Computed values

r2SCAN+rVV10 gives ScIn3S6 (scandium indium sulfide) (I4_1/amd) (non-spin-polarized) an E_f of -1.11 eV/atom.
r²SCAN gives GdTaN2 (gadolinium tantalum nitride) (P6_3/mmc) an E_f of -1.54 eV/atom.
r2SCAN+rVV10 predicts that MnZrSe3 (manganese zirconium selenide) (P-31c) has an E_f of -1.28 eV/atom.
r2SCAN+rVV10 gives LiBiSe2 (lithium bismuth selenide) (P3m1) an E_f of -0.81 eV/atom.
r²SCAN predicts that RbSmGaH7 (rubidium samarium gallium hydride) (P2/c) has an E_f of -0.32 eV/atom.
r2SCAN+rVV10 predicts that AuSnBO4 (P1) has an E_f of -1.66 eV/atom.
In the lab, BaCN2 (phase not stated) shows a formation enthalpy of -63.6 kcal/mol (298 K). r²SCAN predicts that tetragonal barium cyanamide has an E_f of -0.94 eV/atom.
r²SCAN predicts that Ti15MnC8 (R3m) has an E_f of -0.69 eV/atom.
r2SCAN+U gives LiCuMg3Ni3O8 (R-3m) an E_f of -1.92 eV/atom.
r2SCAN+rVV10 gives AgBiRuO4 (silver bismuth ruthenium oxide) (Pnma) an E_f of -0.99 eV/atom.
r2SCAN+rVV10 gives LaSnTaO6 (lanthanum tin tantalum oxide) (P2_1/c) an E_f of -3.01 eV/atom.
r2SCAN+rVV10 gives Zr2As2Te (P-3m1) an E_f of -1.13 eV/atom.
r2SCAN+rVV10 gives Bi2MnHfS6 (bismuth manganese hafnium sulfide) (C2/m) an E_f of -0.98 eV/atom.
r²SCAN gives Y2IrO5 (yttrium iridium oxide) (P2_1/c) an E_f of -2.72 eV/atom.
r2SCAN+rVV10 gives Bi2IrO7 (bismuth iridium oxide) (P2_1/c) an E_f of -0.96 eV/atom.
r2SCAN+U predicts that manganese(III) phosphate (C2/c) has an E_f of -2.34 eV/atom.